## scheelite LuNbO4 (I41/a)
r²SCAN results
upper limit of the phonon spectrum: 827 1/cm
highest LO phonon frequency at Γ: 826 1/cm
phonon band centre: 361 1/cm
Debye temperature θ_D from the average phonon frequency: 693 K
largest gap in the vibrational density of states (VDOS): 75 1/cm
zero-point energy (ZPE): 67.2 meV per atom

## ThAl4C4 (I4/m)
r²SCAN results
remark: has imaginary modes; may be too low, without LO-TO splitting
upper limit of the phonon spectrum: 821 1/cm

## Sr4CoNbO8 (Cmmm)
r2SCAN+U results
upper limit of the phonon spectrum: 846 1/cm
phonon band centre: 317 1/cm
Debye temperature θ_D from the average phonon frequency: 608 K
largest gap in the vibrational density of states (VDOS): 21 1/cm
zero-point energy (ZPE): 58.9 meV per atom
constant-volume specific heat (Cv, 298 K): 0.446 J g⁻¹ K⁻¹

## Na5OsO6 (C2/m)
r²SCAN results
remark: may be too low, without LO-TO splitting
upper limit of the phonon spectrum: 737 1/cm

## NaSrAs (P-62m)
r2SCAN+rVV10 results
upper limit of the phonon spectrum: 225 1/cm
highest LO phonon frequency at Γ: 221 1/cm
phonon band centre: 134 1/cm
Debye temperature θ_D from the average phonon frequency: 258 K
largest gap in the vibrational density of states (VDOS): 0 1/cm
zero-point energy (ZPE): 25.0 meV per atom

## silver thioarsenate (Pmn21)
r²SCAN results
upper limit of the phonon spectrum: 396 1/cm
highest LO phonon frequency at Γ: 393 1/cm
phonon band centre: 169 1/cm
Debye temperature θ_D from the average phonon frequency: 325 K
largest gap in the vibrational density of states (VDOS): 85 1/cm
zero-point energy (ZPE): 31.5 meV per atom

## low cristobalite (silicon dioxide)
r²SCAN results
upper limit of the phonon spectrum: 1246 1/cm
highest LO phonon frequency at Γ: 1246 1/cm
phonon band centre: 566 1/cm
Debye temperature θ_D from the average phonon frequency: 1085 K
largest gap in the vibrational density of states (VDOS): 251 1/cm
zero-point energy (ZPE): 105.2 meV per atom
measured: Debye temperature = 475 K (α-cristobalite, calorimetric, low-temperature limit, approximate)

## LaFeTeO6 (P-31c)
r2SCAN+U results
upper limit of the phonon spectrum: 717 1/cm
phonon band centre: 363 1/cm
Debye temperature θ_D from the average phonon frequency: 697 K
largest gap in the vibrational density of states (VDOS): 23 1/cm
zero-point energy (ZPE): 67.6 meV per atom
constant-volume specific heat (Cv, 298 K): 0.406 J g⁻¹ K⁻¹

## KIn(SeO3)2 (Pnma)
r²SCAN results
upper limit of the phonon spectrum: 867 1/cm
highest LO phonon frequency at Γ: 867 1/cm
phonon band centre: 334 1/cm
Debye temperature θ_D from the average phonon frequency: 641 K
largest gap in the vibrational density of states (VDOS): 160 1/cm
zero-point energy (ZPE): 62.2 meV per atom

## Mg2SnF6 (P-31m)
r²SCAN results
upper limit of the phonon spectrum: 562 1/cm
highest LO phonon frequency at Γ: 562 1/cm
phonon band centre: 265 1/cm
Debye temperature θ_D from the average phonon frequency: 508 K
largest gap in the vibrational density of states (VDOS): 0 1/cm
zero-point energy (ZPE): 49.2 meV per atom

## Rb6OBr4 (R-3c)
r2SCAN+rVV10 results
upper limit of the phonon spectrum: 291 1/cm
highest LO phonon frequency at Γ: 291 1/cm
phonon band centre: 92 1/cm
Debye temperature θ_D from the average phonon frequency: 176 K
largest gap in the vibrational density of states (VDOS): 117 1/cm
zero-point energy (ZPE): 17.1 meV per atom

## ordered W0.75Mo0.25S2 (P-6m2)
r2SCAN+rVV10 results
upper limit of the phonon spectrum: 473 1/cm
phonon band centre: 288 1/cm
Debye temperature θ_D from the average phonon frequency: 552 K
largest gap in the vibrational density of states (VDOS): 45 1/cm
zero-point energy (ZPE): 53.5 meV per atom
constant-volume specific heat (Cv, 298 K): 0.278 J g⁻¹ K⁻¹